Simulation summary

Formula, Symmetry, System, Theory, Remark, Result
Pt3CuAl2, P4/mmm, "Ag substituting for Cu, 1 in 4", HSE06, -, DOS within ~0.4 eV of EF 0.235 states/eV per atom
GaPdLa₂ (110) surface, No. 123, 12.9 Å film, TASK, -, calculated band-gap energy 0.00 eV
GaNb₂N, No. 194, -, PET-OMAD-S (machine-learned potential), -, volume 13.8 Å³ per atom
Mn₂CdBr₆, No. 12, -, LDA, -, maximum site-projected spin moment 4.327 Bohr magnetons
Au₄Pd₄Cr (110) surface, No. 139, 11.9 Å film, r2SCAN, not the ground state, magnetic moment 0.42 μ_B/atom
SnAg₂Pd₃, No. 65, -, optB86b-vdW, -, DOS within ~0.2 eV of EF 0.262 states/eV per atom
Al₅Mo, No. 182, "substitutional Mn on the Mo site, 12.5% Mn", LDA, -, DOS within ~0.4 eV of EF 0.224 states/eV per atom
InAl5, P2/m, -, r2SCAN+D3(BJ)-ATM, -, volume 17.3 Å³ per atom
ScSb₃Se₄Te₂, No. 6, -, rev-vdW-DF2, -, volume 28.1 Å³ per atom
TaHfN₂ (10-10) surface, No. 164, 10.3 Å film, PBEsol, -, vacuum work function 3.19 eV
PdBi₂ (110) surface, No. 225, 9.5 Å film, HSE06, doubtful, DOS within ~0.2 eV of EF 0.418 states/eV per atom
Ir₅Mn (010) surface, No. 65, 11.4 Å film, PBEsol+SOC, -, surface formation energy 3.05 J m-2